With HSE06+D3(BJ), we obtain for YFeI (P-3m1) (on the lattice of YGaI) a magnetic moment per atom of 0.69 μB/atom.